r2SCAN+rVV10 predicts that the reaction Al-N + H2O → Al-OH + H-N of one molecule with one Al-N bond in amorphous AlN network (at one 2.04 Å bond picked for a low transition state, with the attacked Al bonded to 4 N, and the leaving N to 4 Al at angles of 87°, 114° and 116° to the bond, before the molecule comes) (remark: a learned potential made the glass) has a partial charge of the attacked aluminum from Bader analysis of 2.39 e and a net Bader charge on the departing N of -2.38 e.
r2SCAN+rVV10 predicts that the reaction Al-O + HF → Al-F + H-O of one molecule with one Al-O bond in amorphous Al2O3 network (transition state at one 1.85 Å bond chosen for its low TS energy, attacked Al coordinated by 5 O, leaving O by 3 Al at 92° and 145° to that bond) (remark: a learned potential made the glass; the attacked bond doesn't fully break) has a partial charge of the attacked aluminum from Bader analysis of 2.51 e, a net Bader charge on the departing O of -1.59 e, a Bader charge on the F atom of the molecule of -0.83 e and a partial charge (Bader) on the transferred H of 0.67 e.